Computed values

Calculations on Fe5SiB2 (space group I4/mcm, tetragonal) with DFT-r2SCAN yield an incompressibility of 205 GPa.

Calculations on In8MoAs7S32 (space group I-4, tetragonal) with r²SCAN+rVV10 yield an incompressibility of 22 GPa.

With DFT-r2SCAN, we obtain for MgAu2F8 (space group P2_1/c, monoclinic) an incompressibility of 24 GPa.

With DFT-r2SCAN, we obtain for BaGaBi2 (space group C2/c, monoclinic) an incompressibility of 30 GPa.

With DFT-r2SCAN, we obtain for Rh2SnAs (space group P2_1/c, monoclinic) an incompressibility of 161 GPa.

With DFT-r2SCAN, we obtain for Ag2CrF8 (space group P2_1/c, monoclinic) an incompressibility of 18 GPa.

Calculations on La3Ga (space group Pm-3m, cubic) with DFT-PBEsol yield an incompressibility of 46 GPa.

With DFT-r2SCAN, we obtain for MgZnSe2 (space group I-42d, tetragonal) an incompressibility of 57 GPa.

With r²SCAN+rVV10, we obtain for TlNiS (space group P2_1/c, monoclinic) an incompressibility of 42 GPa.

Calculations on NaNdO2 (space group R-3m, rhombohedral) with DFT-r2SCAN yield an incompressibility of 77 GPa.

With DFT-r2SCAN, we obtain for Mg8FeIr7F48 (space group R-3) an incompressibility of 30 GPa.

With DFT-r2SCAN, we obtain for OsSbSe (space group P2_1/c, monoclinic) an incompressibility of 146 GPa.

With r²SCAN+rVV10, we obtain for BaZnBiSb (space group I4/mmm, tetragonal) an incompressibility of 41 GPa.

Calculations on Sc4ZrO (space group C2/c) with DFT-r2SCAN yield an incompressibility of 85 GPa.

With DFT-PBEsol, we obtain for TcZn8Si7Sb16 (space group I-4, tetragonal) an incompressibility of 57 GPa.

Calculations on Li2NiSn2 (space group I4_1/amd, tetragonal) with DFT-r2SCAN yield an incompressibility of 63 GPa.